DFT results

* W impurity at the hcp Ru (101̄2)[12̄10] symmetric tilt GB, on Ru sites, solute coverage 1.46 atoms/nm²: r2SCAN meta-GGA shortest W-Ru distance 2.59 Å, Bader charge of the W solute 0.88 e, expansion normal to the boundary, relative to the clean one 0.01 Å